DFT results

Boltzmann equation in r2SCAN+U predicts that orthorhombic MnPdPt2O6 in #65 (temperature: 300) has a mean fractional linewidth ⟨Γ/ω⟩ at T = 300 K from the r2SCAN+U phonon Boltzmann equation of 0.86 % and a κ_C/(κ_P + κ_C) at T = 300 K (r2SCAN+U phonon BTE) of 0.64 %.

Boltzmann equation in r2SCAN+U predicts that rhombohedral chromium borate in #167 (temperature: 300) has a mean fractional linewidth ⟨Γ/ω⟩ at T = 300 K from the r2SCAN+U phonon Boltzmann equation of 0.53 % and a κ_C/(κ_P + κ_C) at T = 300 K (r2SCAN+U phonon BTE) of 0.71 %.

Boltzmann equation in r2SCAN+U predicts that cubic beryllium chromite in #227 (temperature: 300) has a mean fractional linewidth ⟨Γ/ω⟩ at T = 300 K from the r2SCAN+U phonon Boltzmann equation of 0.36 % and a κ_C/(κ_P + κ_C) at T = 300 K (r2SCAN+U phonon BTE) of 1.19 %.

Boltzmann equation in r2SCAN+U gives orthorhombic CuPd4O5 in #66 (temperature: 300) a mean fractional linewidth ⟨Γ/ω⟩ at T = 300 K from the r2SCAN+U phonon Boltzmann equation of 0.42 % and a κ_C/(κ_P + κ_C) at T = 300 K (r2SCAN+U phonon BTE) of 1.16 %.

Boltzmann equation in r2SCAN+U predicts that MgCo2MnO6 in R3 (temperature: 300) has a mean fractional linewidth ⟨Γ/ω⟩ at T = 300 K from the r2SCAN+U phonon Boltzmann equation of 0.56 % and a κ_C/(κ_P + κ_C) at T = 300 K (r2SCAN+U phonon BTE) of 0.49 %.

Boltzmann equation in r2SCAN+U predicts that rhombohedral HgNiO2 in #166 (temperature: 300) has a mean fractional linewidth ⟨Γ/ω⟩ at T = 300 K from the r2SCAN+U phonon Boltzmann equation of 1.44 % and a κ_C/(κ_P + κ_C) at T = 300 K (r2SCAN+U phonon BTE) of 0.60 %.

Boltzmann equation in r2SCAN+U predicts that cubic mercury ferrite in #227 (temperature: 300, grain: 50) has a mean fractional linewidth ⟨Γ/ω⟩ at T = 300 K from the r2SCAN+U phonon Boltzmann equation of 3.47 % and a κ_C/(κ_P + κ_C) at T = 300 K (r2SCAN+U phonon BTE) of 14.12 %.

Boltzmann equation in r2SCAN+U gives orthorhombic TlCuO in #62 a mean fractional linewidth ⟨Γ/ω⟩ at T = 300 K from the r2SCAN+U phonon Boltzmann equation of 18.06 %.

Boltzmann equation in r2SCAN+U predicts that LiMoO2 in R-3m (temperature: 300, grain: 20) has a mean fractional linewidth ⟨Γ/ω⟩ at T = 300 K from the r2SCAN+U phonon Boltzmann equation of 3.64 % and a κ_C/(κ_P + κ_C) at T = 300 K (r2SCAN+U phonon BTE) of 4.46 %.

Boltzmann equation in r2SCAN+U predicts that CuReO4 in Cmcm (temperature: 300) has a mean fractional linewidth ⟨Γ/ω⟩ at T = 300 K from the r2SCAN+U phonon Boltzmann equation of 15.88 %.

Boltzmann equation in r2SCAN+U gives tetragonal Zn4MnO5 in #82 (temperature: 300) a mean fractional linewidth ⟨Γ/ω⟩ at T = 300 K from the r2SCAN+U phonon Boltzmann equation of 0.78 % and a κ_C/(κ_P + κ_C) at T = 300 K (r2SCAN+U phonon BTE) of 1.23 %.

Boltzmann equation in r2SCAN+U gives monoclinic ordered Cd0.5Zn1.5Ni2PdPtO8 in #5 (temperature: 300, grain: 50) a mean fractional linewidth ⟨Γ/ω⟩ at T = 300 K from the r2SCAN+U phonon Boltzmann equation of 0.89 % and a κ_C/(κ_P + κ_C) at T = 300 K (r2SCAN+U phonon BTE) of 1.81 %.

Boltzmann equation in r2SCAN+U gives NiB4O7 in Cmcm (temperature: 300) a mean fractional linewidth ⟨Γ/ω⟩ at T = 300 K from the r2SCAN+U phonon Boltzmann equation of 0.57 % and a κ_C/(κ_P + κ_C) at T = 300 K (r2SCAN+U phonon BTE) of 1.51 %.

Boltzmann equation in r2SCAN+U predicts that tetragonal MgNiO2 in #123 (temperature: 300) has a mean fractional linewidth ⟨Γ/ω⟩ at T = 300 K from the r2SCAN+U phonon Boltzmann equation of 0.99 % and a κ_C/(κ_P + κ_C) at T = 300 K (r2SCAN+U phonon BTE) of 0.52 %.

Boltzmann equation in r2SCAN+U predicts that cubic Mg3NiO4 in #221 (temperature: 300) has a mean fractional linewidth ⟨Γ/ω⟩ at T = 300 K from the r2SCAN+U phonon Boltzmann equation of 0.85 % and a κ_C/(κ_P + κ_C) at T = 300 K (r2SCAN+U phonon BTE) of 1.59 %.

Boltzmann equation in r2SCAN+U gives CrGeMoO6 in P42nm (temperature: 300) a mean fractional linewidth ⟨Γ/ω⟩ at T = 300 K from the r2SCAN+U phonon Boltzmann equation of 0.96 % and a κ_C/(κ_P + κ_C) at T = 300 K (r2SCAN+U phonon BTE) of 2.07 %.